Calculated properties

| Formula | Symmetry | Theory | E_f [eV atom⁻¹] |
|---|---|---|---|
| Cr5Se7Cl | R3m, #160 | r²SCAN | -0.9 |